Simulation summary

DFT-r2SCAN run on defect complex of an oxygen vacancy and an added nitrogen atom near the a-SiO₂/a-InGaZnO₄ heterointerface, 3.3 Å into the amorphous InGaZnO4 from interface 1 (remark: one site in one model; includes a wider rearrangement of the stack; its depth differs with its charge; not checked against measurements) finished: binding energy with respect to atomic N (positive = exothermic binding), q = +1 → +1 = 3.90 eV